Calculated properties

At the rev-vdW-DF2 level, OH coadsorbed with acac on Mo(321) (acac preadsorbed at 1.8 nm⁻²) (1.67 nm² cell, acac: acetylacetonate) (remark: this method missed its lab check on clean surfaces; the layer has a lower arrangement that the search missed; the clean surface's cell may differ in width) shows a change in adsorbate binding energy from the clean surface (positive = weakened, negative = strengthened) of 0.02 eV.

At the RPBE//rev-vdW-DF2 level, SiH$_{3}$Cl* on Mo$_{3}$Si(110) (Si-terminated) with 17.7 F per nm² pre-adsorbed (slab area 1.35 × 10⁻¹⁴ cm² per cell) (remark: the same calculation in rev-vdW-DF2 missed its lab check on clean surfaces; the surface itself rearranges; it binds differently on the clean surface) shows a change in adsorbate binding energy from the clean surface (positive = weakened, negative = strengthened) of 1.01 eV.

According to r2SCAN+rVV10//rev-vdW-DF2, HCHO adsorbed on Ir(111) precovered with 2.9 CH2CHCH2 per nm² (1.03 nm² cell) (remark: the same calculation in rev-vdW-DF2 missed its lab check on clean surfaces; an adsorbed state may be short-lived) has a change in adsorbate binding energy from the clean surface (positive = weakened, negative = strengthened) of 0.03 eV.

At the RPBE//rev-vdW-DF2 level, Ru(Me-amd)2(CO)2 adsorbed on Ru(10-15) precovered with 1.8 Me-amd per nm² (1.69 nm² cell, Me-amd: N,N'-dimethylacetamidinate) (remark: the same calculation in rev-vdW-DF2 missed its lab check on clean surfaces; an adsorbed state may be short-lived; it binds differently on the clean surface) shows a change in adsorbate binding energy from the clean surface (positive = weakened, negative = strengthened) of 2.87 eV.

According to optB88-vdW//rev-vdW-DF2, CH$_{2}$OH coadsorbed with acac on Rh(111) (acac preadsorbed at 1.3 nm⁻²) (1.57 nm² cell, acac: acetylacetonate) (remark: the same calculation in rev-vdW-DF2 missed its lab check on clean surfaces; the clean surface's cell may differ in width) has a change in adsorbate binding energy from the clean surface (positive = weakened, negative = strengthened) of -0.06 eV.

At the RPBE//rev-vdW-DF2 level, SiHCl$_{3}$ on silicon-terminated tetragonal MoSi$_{2}$(112) with a pre-existing C$_{6}$H$_{6}$ coverage of 1.8 per nm² (slab area 1.65 × 10⁻¹⁴ cm² per cell) (remark: the same calculation in rev-vdW-DF2 missed its lab check on clean surfaces; the clean surface's cell may differ in width) shows a change in adsorbate binding energy from the clean surface (positive = weakened, negative = strengthened) of 0.01 eV.

According to rev-vdW-DF2, CoCl adsorbed on Al/Co-terminated CoAl(110) precovered with 6.6 H per nm² (0.91 nm² cell) (remark: this method missed its lab check on clean surfaces; the program warned about an electronic state) has a change in adsorbate binding energy from the clean surface (positive = weakened, negative = strengthened) of 0.13 eV.

At the RPBE//rev-vdW-DF2 level, acac adsorbed on Al-terminated RuAl(100) precovered with 7.4 Al per nm² (1.61 nm² cell, acac: acetylacetonate) (remark: the same calculation in rev-vdW-DF2 missed its lab check on clean surfaces; the clean surface's cell may differ in width) shows a change in adsorbate binding energy from the clean surface (positive = weakened, negative = strengthened) of -0.07 eV.

At the optB88-vdW//rev-vdW-DF2 level, SiHCl3 adsorbed on Si-terminated TaSi2(10-12) precovered with 15.7 F per nm² (1.53 nm² cell) (remark: the same calculation in rev-vdW-DF2 missed its lab check on clean surfaces; the surface itself rearranges; the layer rearranges into a lower form than its reference; an adsorbed state may be short-lived; the layer has a lower arrangement that the search missed; the search may have missed a lower arrangement of the layer; may include a further rebuilding of the surface) shows a change in adsorbate binding energy from the clean surface (positive = weakened, negative = strengthened) of -0.03 eV.